{"formula": "Al₅P₂AsSb₂", "sg": "Imm2", "case": "(100) slab, 4.1 Å slab", "xc": "HSE06", "electron affinity (EA) [eV]": 3.5}
{"formula": "intermetallic MgSc₄Ag₅", "sg": "P4/mmm", "xc": "PBEsol", "ΔEf [eV/atom]": -0.3}
{"formula": "intermetallic Au₄Cu₅Zn", "case": "(100) film, thickness t ≈ 13 Å (ordered-cell indices), Pt substitution at the outermost Au sites", "xc": "WC", "density of states within about 0.2 eV of the Fermi energy [states/eV per atom]": 0.320}
{"formula": "In₄BSb₅", "sg": "Cm", "case": "Cd replacing In (site 1 of 2), site fraction 1/12", "xc": "LDA", "remark": "doubtful: it includes the strain energy of another functional's geometry", "ΔE_sub [eV]": 0.4}
{"formula": "La4RhIn", "sg": "C2/c", "case": "Hg substituting for In, 1 in 4", "xc": "r2SCAN", "ΔE_sub [eV]": 0.2}
{"formula": "K₃ReH₆ (potassium rhenium hydride)", "sg": "Fm3̄m", "xc": "optB88-vdW", "maximum site-projected spin moment [μB]": 1.761}
{"formula": "BaCaRh₆Ge₄ (barium calcium rhodium germanide)", "sg": "P6/mmm", "xc": "r2SCAN", "ΔEf [eV/atom]": -0.7}
{"formula": "FeCoPt", "sg": "I4mm", "case": "(110) surface, 3.8 Å film", "xc": "HSE06", "remark": "doubtful: the cells may be in different spin or electronic states, so their differences needn't come from the stated change", "net spin moment [μ_B/atom]": 2.0}
{"formula": "intermetallic MgSn₅", "sg": "P6̄2m", "case": "(101̄0) slab, 19.7 Å slab", "xc": "LDA", "work function Φ [eV]": 4.3}
{"formula": "CaLi₄AsP", "sg": "P2/m", "xc": "CAM-B3LYP", "calculated E_gap [eV]": 4.4}
{"formula": "intermetallic SrZn₂In", "sg": "R3m", "xc": "r2SCAN", "average volume per atom [Å³ per atom]": 25}
{"formula": "Ti2MoGe2Si4", "case": "(001) film, about 13 Å thick (on the ordered crystal's own axes), with Ni for the outermost Si", "xc": "HSEsol", "density of states within about 0.2 eV of the Fermi energy [states/eV per atom]": 0.567}
{"formula": "intermetallic Mg₂Zn₃Al₂", "sg": "C2/m", "case": "(010) slab, 10.2 Å slab", "xc": "r2SCAN+D4", "density of states within about 0.2 eV of the Fermi energy [states/eV per atom]": 0.415}
{"formula": "BaRu2Ge2", "sg": "Fddd", "xc": "MACE-MPA-0 (machine-learned potential)", "average volume per atom [Å³ per atom]": 22}
{"formula": "W2Co3Ni3", "sg": "R32", "case": "(10-10) surface, 9.7 Å film", "xc": "r2SCAN+rVV10", "remark": "doubtful: the cells may be in different spin or electronic states, so their differences needn't come from the stated change", "density of states within about 0.2 eV of the Fermi energy [states/eV per atom]": 0.926}
{"formula": "Zr8Au", "sg": "I4/mmm", "case": "(001) surface, 6.3 Å film", "xc": "r2SCAN", "remark": "doubtful", "density of states within about 0.2 eV of the Fermi energy [states/eV per atom]": 1.269}
{"formula": "bronze-phase TiO₂", "case": "Se replacing O (site 2 of 4), site fraction 1/24", "measured": "TiO2 (TiO2 (B), C2/m): band gap = 3.0 eV (n-type)", "xc": "HSE06", "calculated widest gap in the density of states around EF [eV]": 2.153, "calculated E_LUMO − E_HOMO [eV]": 2.153}
{"formula": "Ti₅Pt₅Ge₃Si₂", "sg": "R3m", "case": "Au replacing Pt (site 2 of 5), doped with 20% gold", "xc": "BLYP", "calculated widest gap in the density of states around EF [eV]": 0.762, "calculated E_LUMO − E_HOMO [eV]": 0.000}
{"formula": "Ba₃IrO₇ (barium iridium oxide)", "sg": "P4/mbm", "case": "(100) slab, 11.6 Å slab", "xc": "r2SCAN", "density of states within about 0.2 eV of the Fermi energy [states/eV per atom]": 0.408, "spin polarization ratio near the Fermi energy [%]": 97.91, "maximum site-projected spin moment [μB]": 0.700}
{"formula": "CdHgS2", "case": "(100) film, about 10 Å thick ({110} on the underlying cubic axes)", "xc": "HSE06", "electron affinity (EA) [eV]": 4.4}
{"formula": "Hf₃Se₄Te₂", "sg": "C2/m", "case": "sheet, 1 monolayer", "xc": "r2SCAN", "ionization energy [eV]": 5.2}
{"formula": "YRh2GaSi", "sg": "P4/nmm", "case": "neutral Si vacancy, 30-atom cell, from the pure elements", "xc": "r2SCAN+SOC", "remark": "doubtful: it includes the strain energy of another functional's geometry", "E_f [eV]": 3.2}
{"formula": "ordered Mg₀.₁₂₅Cd₀.₈₇₅Te", "sg": "Fmm2", "xc": "HSE06", "unit-cell edge length a [Å]": 9.264, "lattice constant b [Å]": 18.53, "c [Å]": 13.10}
{"formula": "ScAgTe₂ (scandium silver telluride)", "sg": "P4̄2₁m", "xc": "HSE06", "average volume per atom [Å³ per atom]": 27}